Sb(0001)/Cu(111) interface / r2SCAN+rVV10 / W_sep 1.43 J/m^2 / shortest film–substrate distance 2.66 Å / V_CPD -0.572 eV
Pt(100)/Sm₂O₂Se(011̄1) interface / r2SCAN+rVV10 / shortest film–substrate distance 2.14 Å / interface dipole Δ 1.62 eV
K₂Se(111)/BaO(100) interface / r2SCAN+rVV10 / W_sep 0.276 J/m^2 / shortest film–substrate distance 2.88 Å / interface dipole Δ -0.150 eV
F-43m LiZnP(110) on Fm-3m PbSe(100) / r2SCAN+rVV10 with HSE06 band edges / ΔE_v (film relative to the substrate) 0.203 eV / ΔE_c (film relative to the substrate) 1.74 eV
β-Al0.25Ga1.75O3/β-AlGaO3 on β-AlGaO3(−201) / a dielectric-dependent hybrid+SOC (remark: this method failed a lab check: barrier for holes) / ΔE_v (first layer relative to the second layer) 0.201 eV
SiO₂(101) (P4₁2₁2)/Mg₂NF(100) interface / r2SCAN+rVV10 / W_sep 2.40 J/m^2 / shortest film–substrate distance 1.65 Å / interface dipole Δ 3.84 eV
PtSn₂(111)/Co₂Al₉(101) interface / r2SCAN+rVV10 / shortest film–substrate distance 2.45 Å / V_CPD 0.107 eV
Ni8SiP2 [Immm] / r2SCAN+rVV10 / W_ad on Mg(0001) (r²SCAN+rVV10) 2.91 J/m^2 / wetting ratio W_ad/2γ with Mg(0001) (r²SCAN+rVV10) 2.052
Cmcm Sr2Ta2O7(010) on P-4m2 InGaAs2(001) [zincblende (100)], fit 2 / r2SCAN+rVV10 with HSE06 band edges / ΔE_v (film relative to the substrate) -3.41 eV / ΔE_c (film relative to the substrate) 0.383 eV
Fm-3m TaN(100) on R-3m NaHoS2(10-11) / r2SCAN+rVV10 / shortest film–substrate distance 2.32 Å / interface dipole Δ -0.0340 eV
a-ZrO₂–Bi₃Ir interface / r2SCAN (remark: a learned potential made the glass) / vacuum work function of the separated metal slab 3.98 eV / unrelaxed work of separation 0.158 J/m^2
Au/InAlP₂(110) stack / r2SCAN with HSE06 band edges (remark: this method failed a lab check: a barrier's change between two contacts on one III–V crystal; this method failed a lab check: a barrier's change between two nitrides or other such compounds on Si or Ge) / Schottky barrier height for electrons 1.38 eV / Schottky barrier height for holes 0.856 eV